Simulation summary

Within HSE06 on r2SCAN geometries, an O atom (of a hydroxyl; neighbours Zn at 1.95 Å (which has 4 O), In at 2.19 Å (6 O); H at 0.963 Å; 0.96 Å from the defect) at interstitial H (charge -1; as a hydroxyl; nearest metals Zn at 2.5 Å, Ga at 2.7 Å, In at 2.9 Å, Ga at 3.3 Å and Ga at 3.6 Å) in amorphous InGaZnO4 of low density (5.24 g/cm³) (remark: such values missed their lab check; a learned potential made the glass; metals trap two of the electrons, and in HSE06 such forms are almost never as stable as charge +1; includes a lasting rearrangement of the glass) is found to have a ¹⁷O C_Q of -7.48 MHz and a quadrupolar asymmetry of 0.87. an O vacancy with added 2 H near the interface of amorphous Al2O3 on amorphous InGaZnO4 (0.2 Å into the amorphous InGaZnO4 from interface 1) was studied in HISS (remark: one site in one model; a lower structure may be missing; not checked against measurements), where its total binding energy with respect to 2 isolated H atoms (positive = stable), with the charge state held at +2 equals 5.41 eV. Within PBEsol, pseudomorphic Fe/fcc-Co(100) (remark: the same calculation in r2SCAN+rVV10 missed its lab check on wetting) is found to have an energy cost per film atom of growing monolayer 1 from strain-free bulk metal (negative when wetting is favoured) of 0.06 eV, a layer 2 addition energy per atom, relative to the equilibrium bulk metal of 0.09 eV, a layer 3 addition energy per atom, relative to the equilibrium bulk metal of 0.04 eV, an areal energy cost of depositing the first monolayer from the bulk metal (negative if favorable) of 0.17 J m-2, a mean adatom binding energy in the first ML, gas-phase atom reference (positive = bound) of 5.59 eV and an energy per atom to bury the first monolayer beneath the top substrate layer of 0.03 eV. an adsorbed gold cluster of 3 atoms on clean TiC(100) (lowest form found, unreacted with the surface) was studied in PBEsol (remark: the same calculation in r2SCAN+rVV10 missed its lab check), where its binding energy per atom relative to isolated adatoms (positive = bound) equals 0.65 eV, its E_(N−1) + E1 − EN (adsorbed clusters and isolated adatom) equals 1.25 eV, its energy per atom above the bulk-metal reference equals 0.64 eV and its binding energy per atom relative to free atoms (positive = bound) equals 3.09 eV. Within PBE0-D3(BJ)//ωB97X-D3(BJ), the reaction CHCl2Br(g) + e⁻ → CCl2Br⁻(g) + H(g) (remark: not checked against measurements) is found to have a thermochemical threshold Eth(0 K) of 1.81 eV. Within r2SCAN on HSE06 geometries, the C_N-O_i complex in β-silicon nitride (charge +2, spin 1/2, on the N site with 3 Si at a mean 1.73 Å, about C1 symmetry, nucleus: Si with 4 N at 1.71 to 1.94 Å, 2.79 Å from the atom with the most spin) (remark: the isotropic part lacks core polarization) is found to have an isotropic ²⁹Si hyperfine parameter A_iso of -62.2 MHz and an anisotropic ²⁹Si hyperfine constant b (A∥ = a + 2b) of -4.65 MHz. The reaction Ru(tmm)(CO)3 → Ru(tmm)(CO)2* + CO (Ru(tmm)(CO)3 = tricarbonyl(trimethylenemethane)ruthenium) at a full inhibitor layer of (3-aminopropyl)triethoxysilane (bound by APTES + H* → SiC7H18NO2* + C2H6O; 1.4 per nm²), less one molecule per cell, on amorphous SiO2 with 4.1 OH per nm² (1.45 nm² cell, gas at 10 Pa) was studied in transition-state theory on optB88-vdW//r2SCAN+rVV10 (remark: not checked against measurements; one patch of a glass that a learned potential made; the slab has a lower form; with estimated vibrations), where its log10 of the rate constant from the adsorbed state in s⁻¹ at 250 °C equals -4.1. The reaction GeH2(g) → GeH2* (addition to dangling bonds; the Ge atom bridges the two sites) at the two atoms of one dimer (bare Si and bare Si) on (001)-oriented Si with an otherwise Cl-saturated 2×1 surface reconstruction (2.36 nm² cell) was studied in r2SCAN+rVV10, where its length of the new Ge-Si bond in the product (shorter of two) equals 2.37 Å and its length of the new Ge-Si bond in the product (longer of two) equals 2.38 Å.